Calculated properties

r2SCAN gives K2Cr2US6 (space group C2/m) a magnetic moment of 0.73 μB per atom.

r2SCAN gives Co3IrGa4 (space group I4/mmm) a magnetic moment of 0.06 μB per atom.

Experimentally, Fe2CrO4 (spinel, Fd-3m) has a saturation moment per atom of 0.292 μB (10 K). r²SCAN+U gives Fe₂CrO₄ (chromium ferrite) (space group P4₁, no. 76) a magnetic moment of 0.29 μB per atom.

r2SCAN gives AuFeY₄ (space group C2/c, no. 15) a magnetic moment of 0.00 μB per atom.

r2SCAN predicts that NpGaKO₅ (space group C2/c, no. 15) has a magnetic moment of 0.00 μB per atom.

r2SCAN predicts that V₂ZrSe₄ (space group Cm, no. 8) has a magnetic moment of 0.00 μB per atom.

r2SCAN predicts that PaTh₉O₂₀ (space group P1̄, no. 2) has a magnetic moment of 0.03 μB per atom.

r²SCAN+U predicts that Ca₄FeAl₅Si₆O₂₆H₂ (space group Pm, no. 6) has a magnetic moment of 0.00 μB per atom.

r2SCAN gives Pd₈NiV₂ (space group C2/m, no. 12) a magnetic moment of 0.22 μB per atom.

r²SCAN+U predicts that SnCu₂TlF₈ (space group P1̄, no. 2) has a magnetic moment of 0.08 μB per atom.

r2SCAN predicts that In₂MgY₄ (space group R3̄m, no. 166) has a magnetic moment of 0.00 μB per atom.

r2SCAN gives Co₄CaB₄ (space group P4₂/n, no. 86) a magnetic moment of 0.10 μB per atom.

r²SCAN+U gives FeNb₃P₆O₂₄ (space group R3, no. 146) a magnetic moment of 0.15 μB per atom.

r²SCAN+rVV10 gives EuCl3·6H2O (space group P2/c) a magnetic moment of 0.27 μB per atom.

r2SCAN predicts that SnNiGdLi (space group F4̄3m, no. 216) has a magnetic moment of 0.00 μB per atom.

r2SCAN predicts that Ti8Nb6Al (space group R-3) has a magnetic moment of 0.00 μB per atom.